Zr(NEtMe)4 adsorbed on Si(111), with one Cl on each top Si atom (undissociated, 0.65 molecules/nm²) was studied in r²SCAN+rVV10 (remark: the gap nearly closes, so it's sensitive to the cell and method), where its deformation energy of the surface equals 0.00 eV, its deformation energy of the adsorbate equals 0.06 eV, its interaction energy of the deformed adsorbate and surface equals -0.73 eV and its nonlocal dispersion term of the adsorption energy equals -0.56 eV.